{"compound": "IrSiP", "space_group": "Pmn21", "system": "-0.75% biaxial strain in the (010) plane", "method": "PET-OMat-S (machine-learned potential)", "total energy per atom referenced to zero strain [meV/atom]": 1.373, "mean in-plane normal stress in the tension-positive convention [GPa]": -1.970}
{"compound": "SnBa4Ge3O12", "space_group": "P1, no. 1", "system": "under biaxial strain of -2% in the (001) plane", "method": "DFT-HSE06", "remark": "doubtful: two programs disagree under PBEsol", "total energy per atom referenced to zero strain [meV/atom]": 5.184}
{"compound": "CuCsAs", "space_group": "C2/m, no. 12", "system": "under biaxial strain of -1.5% in the (100) plane", "method": "DFT-HSE06", "remark": "doubtful: the k-mesh, or the interpolation on it, may be too coarse", "total energy per atom referenced to zero strain [meV/atom]": 3.023, "mean in-plane normal stress in the tension-positive convention [GPa]": -0.997}
{"compound": "AgBaN", "space_group": "C2/c, no. 15", "system": "ε_[010] = -1.2%, uniaxial", "method": "DFT-PBEsol", "total energy per atom referenced to zero strain [meV/atom]": 0.613, "uniaxial stress (+ tensile, − compressive) [GPa]": -0.691}
{"compound": "Al2GaP3", "space_group": "Cc, no. 9", "system": "ε_[100] = +2%, uniaxial", "method": "SevenNet-0 (machine-learned potential)", "total energy per atom referenced to zero strain [meV/atom]": 2.270, "uniaxial stress (+ tensile, − compressive) [GPa]": 1.803}
{"compound": "SnPb3Se3Te", "space_group": "Amm2, no. 38", "system": "under biaxial strain of -3% in the (001) plane", "method": "DFT (LDA)", "total energy per atom referenced to zero strain [meV/atom]": 18.46, "mean in-plane normal stress in the tension-positive convention [GPa]": -3.565}
{"compound": "cubic perovskite PbCsCl3", "system": "ε_[110] = +3%, uniaxial", "method": "DFT-r2SCAN", "total energy per atom referenced to zero strain [meV/atom]": 1.736, "uniaxial stress (+ tensile, − compressive) [GPa]": 0.564}
{"compound": "Ga3Al2AsNP3", "space_group": "C2221", "system": "+1.5% biaxial strain in the (001) plane", "method": "DFT-PBEsol", "total energy per atom referenced to zero strain [meV/atom]": 3.557, "mean in-plane normal stress in the tension-positive convention [GPa]": 2.067}
{"compound": "In2B2PAs3", "space_group": "Cm, no. 8", "system": "under biaxial strain of -1.5% in the (010) plane", "method": "DFT-PBEsol", "total energy per atom referenced to zero strain [meV/atom]": 4.953, "mean in-plane normal stress in the tension-positive convention [GPa]": -2.532}
{"compound": "MgGaInO4", "space_group": "R3m, no. 160", "system": "under biaxial strain of +0.8% in the (0001) plane", "method": "optB88-vdW", "total energy per atom referenced to zero strain [meV/atom]": 1.341, "mean in-plane normal stress in the tension-positive convention [GPa]": 1.955}
{"compound": "TaBiBa2O6", "space_group": "R-3, no. 148", "system": "ε_[11-20] = -1.6%, uniaxial", "method": "PET-OMat-S (machine-learned potential)", "remark": "doubtful: the cells may differ in a second way, such as a distortion that only some of them made, so their differences needn't come from the stated change", "total energy per atom referenced to zero strain [meV/atom]": -0.426, "uniaxial stress (+ tensile, − compressive) [GPa]": -0.754}
{"compound": "Ni2CoFe5", "space_group": "I4/mmm, no. 139", "system": "under biaxial strain of -1% in the (001) plane", "method": "MACE-MPA-0 (machine-learned potential)", "total energy per atom referenced to zero strain [meV/atom]": 1.286, "mean in-plane normal stress in the tension-positive convention [GPa]": -1.859}